compound & system & theory & remark & reaction energy of the conversion [eV] \\
\hline
bare rutile-phase TiO$_{2}$(110) slab & reaction Ti* + GeCl4(g) → [1 Ge in Ti's place]* + TiCl4(g) at a top Ti atom (originally bonded to 5 O), lateral cell area of 1.15 nm² & ωB97M-V//r²SCAN+rVV10 & not checked against measurements; sensitive to the slab's thickness & 1.14 \\